r2SCAN gives B3 ZnO a mass density of 5.73 g/cc and a cohesive energy Ec of 3.78 eV atom⁻¹. Experimentally, ZnO (P63mc) has a cohesive energy of 728.18 kJ/mol (atomisation enthalpy at 298 K). Experimentally, ZnO (hexagonal (6mm), P63mc) has a density of 5.68 g/cm³ (single crystal).

HSE06 predicts that AgCuZnGeTe4 [I-4] has a mean atomic volume of 29.1 Å^3/atom.